{"compound": "Rb2CuMgAlTe4", "space_group": "C222", "method": "r²SCAN+rVV10", "modulus of rigidity (G) [GPa]": 12, "tensile modulus [GPa]": 31}
{"compound": "CoTe", "space_group": "P4/nmm", "method": "LDA", "modulus of rigidity (G) [GPa]": 28, "tensile modulus [GPa]": 73}